GeSb2S4, 2D sheet
functional: LDA
remark: doubtful
electron affinity: 4.94 eV

lithium lead oxide Li2PbO2 (C2/c, #15)
functional: revPBE
mean electron effective mass: 0.58 electron masses

GaAlAsSb (I212121)
functional: PBEsol
bulk modulus: 61 GPa

Ta2NbSbO10 (Pm, #6), uniaxial [100] strain of -1%
functional: PBE
lattice constant a: 3.854 Å
lattice constant b: 3.880 Å
lattice constant c: 13.15 Å
density: 6.219 g/cm³
mean distance to the nearest neighbour: 1.925 Å
shortest distance from Ta to its first shell of neighbours: 1.869 Å